{"compound": "CsCl-type ZrRh", "method": "r2SCAN", "magnetic moment [Bohr magnetons per atom]": 0.00}
{"compound": "Sc₂AuGe", "space_group": "Fm-3m, #225", "method": "PBE", "cell volume per atom [A^3/atom]": 19.5}